TlSbSe2 in R3m; PBE with spin-orbit coupling; VBM spin splitting (PBE): 149 meV; conduction-band-edge spin splitting Δ_c (PBE): 189 meV; PBE-calculated Rashba spin-orbit coupling strength at the bottom of the conduction band: 1.16 eV Å; uniaxial fraction of the spin texture at the conduction band minimum in PBE: 50 %; valence band edge valley splitting ΔE_valley (DFT-PBE): 0.000 meV
ferroelectric orthorhombic hafnium dioxide; PBE with spin-orbit coupling; VBM spin splitting (PBE): 1 meV; valence-band-edge Rashba constant from DFT-PBE: 0.08 eV Å; share of the valence edge's spins on one axis in PBE: 94 %; conduction-band-edge spin splitting Δ_c (PBE): 80 meV; valence band edge valley splitting ΔE_valley (DFT-PBE): 0.000 meV
rhombohedral caesium germanium bromide; PBE with spin-orbit coupling; VBM spin splitting (PBE): 7 meV; valence-band-edge Rashba constant from DFT-PBE: 0.43 eV Å; share of the valence edge's spins on one axis in PBE: 50 %; split-off energy of the conduction edge in PBE: 0.147 eV; conduction-band-edge spin splitting Δ_c (PBE): 0.000 meV